When the reaction (CH3)2NNH2* → CH3N(CH2)NH2* + H* on Mo(110) precovered with 4.5 N(CH3)2 per nm² (1.12 nm² cell) is calculated with harmonic transition-state theory on r2SCAN+rVV10//rev-vdW-DF2 (remark: the same calculation in rev-vdW-DF2 missed its lab check on clean surfaces' barriers; the layer rearranges into a higher form than its reference, and a lower one may exist; the barrier may be too high, as the path starts above the reactants' lowest state; may be too fast, as any rise to the separated fragments isn't counted), the log10 k$_{fwd}$ (s⁻¹) at 200 °C is 4.9, the log10 k$_{fwd}$ (s⁻¹) at 300 °C is 6.2 and the log10 k$_{fwd}$ (s⁻¹) at 400 °C is 7.2.
We ran harmonic transition-state theory on optB88-vdW//rev-vdW-DF2 on ligand dissociation AlH$_2$(N(CH$_3$)$_3$)* → AlH$_2$* + N(CH$_3$)$_3$* on the Al/Ru-terminated (110) facet of RuAl (remark: the same calculation in rev-vdW-DF2 missed its lab check on barriers) and found that its log10 k$_{fwd}$ (s⁻¹) at 200 °C is -3.2, its log10 k$_{fwd}$ (s⁻¹) at 300 °C is -0.4, its log10 k$_{fwd}$ (s⁻¹) at 400 °C is 1.5 and its common logarithm of the rate constant of the back reaction in s⁻¹ per site, at 300 °C and unit coverages is 3.2.
We ran harmonic transition-state theory on r2SCAN+rVV10//rev-vdW-DF2 on acac* + HCOOH* → Hacac* + HCOO* on Cu(111) (Hacac: acetylacetone (enol), acac: acetylacetonate) (remark: the same calculation in rev-vdW-DF2 missed its lab check on barriers; no saddle, as the path falls straight to the products) and found that its log10 of the forward rate constant in s⁻¹ at 200 °C, per site at unit coverages is 12.6, its log10 of the forward rate constant in s⁻¹ at 300 °C, per site at unit coverages is 12.2, its log10 of the forward rate constant in s⁻¹ at 400 °C, per site at unit coverages is 11.9 and its common logarithm of the rate constant of the back reaction in s⁻¹ per site, at 300 °C and unit coverages is 9.3.
When the reaction of adsorbed Si$_2$H$_6$ with adsorbed F to form adsorbed SiH$_3$SiH$_2$ and HF on the Si-terminated (210) surface of HfSi (lattice constants b < c < a) is calculated with harmonic transition-state theory on RPBE//rev-vdW-DF2 (remark: an adsorbate has partly split; only an estimate, as no saddle converged), the log10 of the forward rate constant in s⁻¹ at 200 °C, per site at unit coverages is -4.7, the log10 of the forward rate constant in s⁻¹ at 300 °C, per site at unit coverages is -1.6, the log10 of the forward rate constant in s⁻¹ at 400 °C, per site at unit coverages is 0.5 and the common logarithm of the rate constant of the back reaction in s⁻¹ per site, at 300 °C and unit coverages is 8.4.
When CH$_2$C(C)CH$_2$* dissociation to CH$_2$CC* + CH$_2$* on Ni$_2$Al$_3$(10$\bar{1}$1)-Al is calculated with harmonic transition-state theory on rev-vdW-DF2 (remark: this method missed its lab check on barriers), the log10 k$_{fwd}$ (s⁻¹) at 200 °C is -1.8, the log10 k$_{fwd}$ (s⁻¹) at 300 °C is 1.0, the log10 k$_{fwd}$ (s⁻¹) at 400 °C is 2.9 and the common logarithm of the rate constant of the back reaction in s⁻¹ per site, at 300 °C and unit coverages is 2.7.
We ran harmonic transition-state theory on r2SCAN+rVV10//rev-vdW-DF2 on *CCHCHCHCC + *O → *CCCHCHCC + *OH on Rh(100) (remark: the same calculation in rev-vdW-DF2 missed its lab check on barriers) and found that its log10 of the forward rate constant in s⁻¹ at 200 °C, per site at unit coverages is -2.9, its log10 of the forward rate constant in s⁻¹ at 300 °C, per site at unit coverages is -0.2, its log10 of the forward rate constant in s⁻¹ at 400 °C, per site at unit coverages is 1.7 and its common logarithm of the rate constant of the back reaction in s⁻¹ per site, at 300 °C and unit coverages is -2.5.
We ran harmonic transition-state theory on rev-vdW-DF2 on the elementary step CF$_2$C(O)CHC(CF$_3$)O* → CF$_2$C(O)CC(CF$_3$)O* + H* on the Al/Cu-terminated η2-CuAl(001) surface, with cell axes ordered b < c < a (remark: this method missed its lab check on barriers) and found that its log10 k$_{fwd}$ (s⁻¹) at 200 °C is -2.9, its log10 k$_{fwd}$ (s⁻¹) at 300 °C is 0.0, its log10 k$_{fwd}$ (s⁻¹) at 400 °C is 2.0 and its common logarithm of the rate constant of the back reaction in s⁻¹ per site, at 300 °C and unit coverages is 4.3.
When the reaction Al(CH3)2Cl* → Al(CH3)2* + Cl* on Al-terminated Al3Ti(110) precovered with 17.1 Al per nm² (1.4 nm² cell) is calculated with harmonic transition-state theory on optB88-vdW//rev-vdW-DF2 (remark: the same calculation in rev-vdW-DF2 missed its lab check on clean surfaces' barriers; may be too fast, as any rise to the separated fragments isn't counted), the log10 k$_{fwd}$ (s⁻¹) at 200 °C is 8.9, the log10 k$_{fwd}$ (s⁻¹) at 300 °C is 9.6, the log10 k$_{fwd}$ (s⁻¹) at 400 °C is 10.2 and the common logarithm of the reaction probability per molecule striking the surface from the gas at 300 °C is 0.0.
We ran harmonic transition-state theory on rev-vdW-DF2 on the reaction Hf(NH3)Cl3* → Hf(HCl)(NH2)Cl2* on Hf/N-terminated HfN(100) (remark: this method missed its lab check on barriers) and found that its log10 k$_{fwd}$ (s⁻¹) at 200 °C is -3.7, its log10 k$_{fwd}$ (s⁻¹) at 300 °C is -0.8, its log10 k$_{fwd}$ (s⁻¹) at 400 °C is 1.3 and its log10 of the reverse rate constant in s⁻¹ at 300 °C is 12.0.
When the reaction Ir(cod)(Cp)* → Ir(cod)* + (Cp)* on Ir(111) precovered with 5.6 NH per nm² (1.61 nm² cell, cod: 1,5-cyclooctadiene) is calculated with harmonic transition-state theory on rev-vdW-DF2 (remark: this method missed its lab check on clean surfaces' barriers; the layer has a lower arrangement that the search missed; the search may have missed a lower arrangement of the layer; the saddle is mainly another motion than the bond's breaking; may be too fast, as any rise to the separated fragments isn't counted), the log10 k$_{fwd}$ (s⁻¹) at 200 °C is -4.4, the log10 k$_{fwd}$ (s⁻¹) at 300 °C is -1.4, the log10 k$_{fwd}$ (s⁻¹) at 400 °C is 0.8 and the base-10 logarithm of the reaction probability per incident gas molecule at 300 °C, if not blocked by the layer is -10.7.
When the reaction CH2C* → CH2* + C* on Si-terminated tetragonal MoSi2(112) is calculated with harmonic transition-state theory on RPBE//rev-vdW-DF2 (remark: the surface itself rearranges; the saddle has no imaginary mode on a rigid slab), the log10 k$_{fwd}$ (s⁻¹) at 200 °C is -0.5, the log10 k$_{fwd}$ (s⁻¹) at 300 °C is 1.9, the log10 k$_{fwd}$ (s⁻¹) at 400 °C is 3.6 and the common logarithm of the rate constant of the back reaction in s⁻¹ per site, at 300 °C and unit coverages is 8.5.
We ran harmonic transition-state theory on r2SCAN+rVV10//rev-vdW-DF2 on BH$_2$OC(CH$_3$)(CHC(CH$_3$)(O))(ads) → BHOC(CH$_3$)(CHC(CH$_3$)(O))(ads) + H(ads) on Ru(10$\bar{1}$1) (remark: the same calculation in rev-vdW-DF2 missed its lab check on barriers; a lower, chelated state may have been missed; further bonds break past the saddle) and found that its log10 k$_{fwd}$ (s⁻¹) at 200 °C is 13.0, its log10 k$_{fwd}$ (s⁻¹) at 300 °C is 13.1 and its log10 k$_{fwd}$ (s⁻¹) at 400 °C is 13.1.